Q: What does Stillinger-Weber (force field) give for Cd5Hg2S7 [R3m]?
A: The lowest optical-branch frequency at the BZ center (negative for an imaginary mode) is 32.14 1/cm.

Q: What does PET-MAD-S 1.6 (machine-learned potential) give for Al3B2P3As2 [R3m]?
A: The lowest optical-branch frequency at the BZ center (negative for an imaginary mode) is 70.33 1/cm.

Q: What does PBEsol give for CdSbP [R3m]?
A: The lowest optical-branch frequency at the BZ center (negative for an imaginary mode) is 69.04 1/cm.

Q: What does HSE06+D3(BJ) give for C4H10O [P1] (at a pressure of 3 GPa)?
A: The lowest optical-branch frequency at the BZ center (negative for an imaginary mode) is 72.00 1/cm.

Task: estimate the SevenNet-l3i5 (machine-learned potential) result for SnGeS2 [P4/mmm].
Answer: lowest optical-branch frequency at the BZ center (negative for an imaginary mode) -160.0 1/cm

Task: estimate the LDA result for SiHBr3 [P6_3] (at a pressure of 8 GPa).
Answer: lowest optical-branch frequency at the BZ center (negative for an imaginary mode) 74.64 1/cm

Task: estimate the HSE06 result for AlNi2Ca [P4/mmm].
Answer: lowest optical-branch frequency at the BZ center (negative for an imaginary mode) 128.7 1/cm

Task: estimate the MACE-MPA-0 (machine-learned potential) result for GaZn2Ca3 [P-3m1].
Answer: lowest optical-branch frequency at the BZ center (negative for an imaginary mode) 56.91 1/cm